Simulation summary

triclinic intermetallic RhNi3Ag2 in P1 by PBEsol+DMFT (remark: doubtful: the cells may differ in a second way, such as a distortion that only some of them made, so their differences needn't come from the stated change) -> quasiparticle mass renormalisation 2.135
orthorhombic SmRh2Si2 (samarium rhodium silicide) in Fmmm by PBEsol+DMFT -> quasiparticle mass renormalisation 1.041